First-principles data

| formula | case | functional | remark | Rh-C distance in the transition state (breaking bond) [Å] | magnitude of the transition state's imaginary frequency (rigid slab) [cm-1] | net Bader charge on the adsorbate in the transition state [e] | zero-point correction to the forward barrier [eV] |
|---|---|---|---|---|---|---|---|
| reaction Rh(MeCp)(chd)* → Rh(chd)* + (MeCp)* on Rh(211) precovered with 7.9 NH per nm² | 1.78 nm² cell, chd: 1,3-cyclohexadiene | rev-vdW-DF2 | getting through the layer probably has a higher barrier | 2.54 | 75 | -0.27 | -0.10 |